Calculated properties

| Formula | Space group | System | Theory | Remark | Formation energy with the Fermi level at midgap [eV] |
|---|---|---|---|---|---|
| Zn2Ti3O8 | P4332 | interstitial Ti, in the growth that favours it most | r2SCAN with HSE06 band edges | further charges may be stable | -3.66 |
| CaV2O6 (calcium metavanadate) | No. 12 | Ni_{V}, in the growth that favours it most | r2SCAN with HSE06 band edges | - | 3.77 |